Q: What does GGA-PBE give for orthorhombic Al<sub>4</sub>As<sub>2</sub>GaP<sub>3</sub> (#44)?
A: The a-axis lattice constant is 3.958 Å, the b is 19.78 Å, the c-axis lattice parameter is 5.595 Å, the ρ is 3.188 g/cm3, the mean NN distance is 2.403 Å and the shortest bond length from P to its first coordination sphere is 2.386 Å.

Q: What does GGA-PBE give for PtAgCu3 (R3m)?
A: The a-axis lattice constant is 2.731 Å, the c-axis lattice parameter is 32.52 Å, the ρ is 11.71 g/cm3 and the mean NN distance is 2.628 Å.

Task: estimate the GGA-PBEsol result for orthorhombic O<sub>6</sub>Si<sub>2</sub>Sn (#21) (at 2 GPa).
Answer: a-axis lattice constant 5.195 Å, b 9.384 Å, c-axis lattice parameter 5.837 Å, ρ 3.162 g/cm3, mean NN distance 1.646 Å and mean bond length between the Sn site and its 4 nearest neighbours 1.922 Å

Task: estimate the PBE+U result for orthorhombic Cr<sub>2</sub>F<sub>7</sub>K (#65).
Answer: a-axis lattice constant 6.281 Å, b 11.15 Å and c-axis lattice parameter 3.895 Å